Simulation summary

When N_O (site 2 of 3) in SrVP2O8 [C2/m, No. 12] (1 in 24) is calculated with HSE06 (remark: doubtful: it includes the strain energy of another functional's geometry), the substitution energy is 6.17 eV.

We ran HSE06 on I_Te in Hg3STe2 [C2, No. 5] (1 in 8) (remark: doubtful: it includes the strain energy of another functional's geometry) and found that its substitution energy is 0.56 eV.